When Rb2CoO3 [No. 64] is calculated with r2SCAN, the net moment is 0.00 μB/atom.

When TiPd3Si3 [No. 36] is calculated with r2SCAN, the net moment is 0.00 μB/atom.

We ran r2SCAN on Sr2Ge2Si [P41212] and found that its net moment is 0.00 μB/atom.

When SrScO2 [P4/mmm] is calculated with r²SCAN+rVV10, the net moment is 0.00 μB/atom.

When CoPdZrO6 [No. 162] is calculated with r²SCAN+U, the net moment is 0.00 μB/atom.

We ran r²SCAN+rVV10 on YRhTiO5 [No. 14] and found that its net moment is 0.00 μB/atom.

We ran r²SCAN+rVV10 on LaScC2 [No. 6] (remark: the magnetic order is undecided) and found that its net moment is 0.09 μB/atom.

When BaTeO2(SO4) [P21/c] is calculated with r²SCAN+rVV10, the net moment is 0.00 μB/atom.